DFT results

Σ5 (310)[001] symmetric tilt GB in CsCl-type RuAl with Sn on Ru sites, solute coverage of 1.18 nm⁻² | RPBE (remark: not checked against measurements) | segregation energy from the same sort of site in bulk RuAl (negative if bound) (most stable site): -1.04 eV
C-substituted GaAs (F-43m, 3.12% C occupancy on the As site, 6.9×10²⁰ cm⁻³), periodic dopants in charge state q = 0, undoped lattice parameters from r2SCAN, w/o SOC | LAK on r2SCAN geometries (remark: not checked against measurements) | band velocity relative to the undoped band's (corrected for the array's band folding, at the Fermi surface): 0.97 | spectral weight kept by the unfolded band (at the Fermi surface): 96 % | share of the band on C (at the Fermi surface): 1.4 % | share of the band on the replaced atom before doping (at the Fermi surface): 2.2 %
freestanding (001)-oriented ZrO2 thin film 2 cation layers thick, cut from the ferroelectric orthorhombic Pca2_1 phase, c is the polar axis, 2 O per 27 Å² exchanged for F on each surface (2 F per O), faces assigned from the as-cleaved polarization | LDA on r2SCAN+rVV10 geometries (remark: not checked against measurements; the film left that phase as it relaxed, and what it became depends on the search; rough, as the bare film leaves this phase) | energy change from the bare film (per O replaced by 2 F, taking up HF and giving off H2O, negative if favorable): -2.537 eV
calcium-doped ZrO2, monoclinic P21/c polymorph, 3.12% cation-site substitution, 1.56% of O sites vacant as compensation, in-plane lattice fixed to the polar phase's (001) plane at 0% biaxial strain, most stable orientation of this phase, one Zr31CaO63 special quasirandom structure | HSE06 on r2SCAN+rVV10 geometries (remark: not checked against measurements) | energy relative to the polar Pca21 film: -47.7 meV per formula unit